* Pca2₁ Hf₀.₅Zr₀.₅O₂ with 6.25% Ti on the cation sites, in-plane lattice fixed to the polar phase's (001) plane at +2% biaxial strain, most stable orientation of this phase, one Hf₁₅Zr₁₅Ti₂O₆₄ special quasirandom structure: r2SCAN+rVV10 (remark: not checked against measurements) energy above the polar Pca2_1 film -12.3 meV per formula unit
* Pca2₁ HfO₂ with 6.25% Ti on the cation sites, in-plane lattice fixed to the polar phase's (111) plane at +2% biaxial strain, most stable orientation of this phase, one Hf₃₀Ti₂O₆₄ special quasirandom structure: r2SCAN (remark: not checked against measurements) energy above the polar Pca2_1 film 0.0 meV per formula unit
* ZrO₂ with the antipolar Pbca structure, epitaxial constraint: polar phase (001), biaxial strain 0%, orientation chosen by lowest energy for this phase: r2SCAN (remark: not checked against measurements) energy above the polar Pca2_1 film -8.9 meV per formula unit
* polar orthorhombic (Pca21) HfO2 with Ce on 6.25% of the cation sites, clamped to the polar phase's (111) plane at -1% biaxial strain, in its own lowest orientation, one quasi-random Hf30Ce2O64 cell: r2SCAN+rVV10 (remark: not checked against measurements) energy above the polar Pca2_1 film 0.0 meV per formula unit
* HfO₂ with the antipolar Pbca structure, epitaxial constraint: polar phase (111), biaxial strain +1%, orientation chosen by lowest energy for this phase: r2SCAN+rVV10 (remark: not checked against measurements) energy above the polar Pca2_1 film -14.5 meV per formula unit
* antipolar orthorhombic (Pbca) ZrO2 with Ca on 3.12% of the cation sites and compensating vacancies on 1.56% of the O sites, clamped to the polar phase's (111) plane at -1% biaxial strain, in its own lowest orientation, one quasi-random Zr31CaO63 cell: r2SCAN+rVV10 (remark: not checked against measurements) energy above the polar Pca2_1 film -15.4 meV per formula unit
* Mg-substituted polar orthorhombic HfO₂ with Mg on 3.12% of cation sites and 1.56% of the O sites vacant to compensate it, in-plane lattice fixed to the polar phase's (111) plane at 0% biaxial strain, most stable orientation of this phase, one Hf₃₁MgO₆₃ special quasirandom structure: HSE06 on r2SCAN+rVV10 geometries (remark: not checked against measurements) energy above the polar Pca2_1 film 0.0 meV per formula unit
* polar orthorhombic (Pca21) Hf0.5Zr0.5O2, clamped to the polar phase's (001) plane at +3% biaxial strain, in its own lowest orientation, one quasi-random Hf16Zr16O64 cell: r2SCAN (remark: not checked against measurements) energy above the polar Pca2_1 film -21.7 meV per formula unit
* gadolinium-doped tetragonal ZrO₂ (space group P42/nmc) with Gd on 6.25% of its cation sites and compensating vacancies on 1.56% of its O sites, in-plane lattice fixed to the polar phase's (001) plane at -3% biaxial strain, most stable orientation of this phase, one Zr₃₀Gd₂O₆₃ special quasirandom structure: HSE06 on r2SCAN+rVV10 geometries (remark: the same calculation in r2SCAN+rVV10 missed its lab check) energy above the polar Pca2_1 film -29.7 meV per formula unit
* polar orthorhombic (Pca21) Hf0.5Zr0.5O2 with Sc on 6.25% of the cation sites and compensating vacancies on 1.56% of the O sites, clamped to the polar phase's (111) plane at +3% biaxial strain, in its own lowest orientation, one quasi-random Hf15Zr15Sc2O63 cell: LDA (remark: not checked against measurements) energy above the polar Pca2_1 film 0.0 meV per formula unit
* Pca2₁ ZrO₂ with 6.25% Ge on the cation sites, in-plane lattice fixed to the polar phase's (001) plane at 0% biaxial strain, most stable orientation of this phase, one Zr₃₀Ge₂O₆₄ special quasirandom structure: r2SCAN+rVV10 (remark: not checked against measurements) energy above the polar Pca2_1 film 0.0 meV per formula unit
* antipolar orthorhombic Pbca Hf₀.₅Zr₀.₅O₂ with a gadolinium cation fraction of 6.25% and a compensating oxygen-vacancy concentration of 1.56% of O sites, in-plane lattice fixed to the polar phase's (001) plane at -1% biaxial strain, most stable orientation of this phase, one Hf₁₅Zr₁₅Gd₂O₆₃ special quasirandom structure: LDA (remark: not checked against measurements) energy above the polar Pca2_1 film -15.6 meV per formula unit
* antipolar orthorhombic (Pbca) ZrO2 with Sc on 6.25% of the cation sites and compensating vacancies on 1.56% of the O sites, clamped to the polar phase's (001) plane at -2% biaxial strain, in its own lowest orientation, one quasi-random Zr30Sc2O63 cell: r2SCAN+rVV10 (remark: not checked against measurements) energy above the polar Pca2_1 film -41.4 meV per formula unit
* yttrium-doped tetragonal Hf₀.₅Zr₀.₅O₂ (space group P42/nmc) with Y on 6.25% of its cation sites and compensating vacancies on 1.56% of its O sites, in-plane lattice fixed to the polar phase's (111) plane at -3% biaxial strain, most stable orientation of this phase, one Hf₁₅Zr₁₅Y₂O₆₃ special quasirandom structure: HSE06 on r2SCAN+rVV10 geometries (remark: the same calculation in r2SCAN+rVV10 missed its lab check; the tetragonal cell is distorted, and is tetragonal only on average) energy above the polar Pca2_1 film -63.8 meV per formula unit
* Mg-substituted m-phase ZrO₂ (P21/c) with a Mg cation fraction of 3.12% and a compensating O-vacancy fraction of 1.56%, in-plane lattice fixed to the polar phase's (111) plane at +3% biaxial strain, most stable orientation of this phase, one Zr₃₁MgO₆₃ special quasirandom structure: r2SCAN (remark: not checked against measurements; the polar phase is strongly distorted) energy above the polar Pca2_1 film -47.0 meV per formula unit
* antipolar orthorhombic Pbca Hf₀.₅Zr₀.₅O₂ with a magnesium cation fraction of 3.12% and a compensating oxygen-vacancy concentration of 1.56% of O sites, in-plane lattice fixed to the polar phase's (111) plane at -2% biaxial strain, most stable orientation of this phase, one Zr₁₆Hf₁₅MgO₆₃ special quasirandom structure: LDA (remark: not checked against measurements) energy above the polar Pca2_1 film -18.9 meV per formula unit